{"compound": "RuP3O9", "space_group": "P-1", "method": "DFT-r2SCAN", "shear modulus G [GPa]": 31.2, "tensile modulus [GPa]": 66.7, "ν": 0.07, "crystal density [g/cm3]": 3.07, "bulk modulus of elasticity [GPa]": 22.9, "AU": 1.9}
{"compound": "YAuGa6", "space_group": "P4/mmm", "method": "DFT-r2SCAN", "shear modulus G [GPa]": 16.2, "tensile modulus [GPa]": 45.6, "ν": 0.41, "crystal density [g/cm3]": 7.65, "bulk modulus of elasticity [GPa]": 84.6, "AU": 12}
{"compound": "BaScPt2Zn", "space_group": "I-4m2", "method": "DFT-r2SCAN", "principal component of the electric field gradient at the barium site [×10²¹ V/m²]": 7.43, "asymmetry parameter of the electric field gradient at Ba": 0.00, "abs(CQ) for Ba [MHz]": 42.4, "highest NQR transition frequency for Ba [MHz]": 21.2, "principal component of the electric field gradient at the scandium site [×10²¹ V/m²]": 2.09, "asymmetry parameter of the electric field gradient at Sc": 0.00}
{"compound": "ZrNi6Zn5", "space_group": "P2/m", "method": "DFT-r2SCAN", "CIELAB lightness": 79, "CIE 1976 a* coordinate": -1, "CIELAB b* (+ yellow, − blue)": 5, "C*": 5}